r2SCAN+rVV10 run on tetragonal MnCo₂As₂ (P4mm, no. 99) finished: volume = 15.4 Å³/atom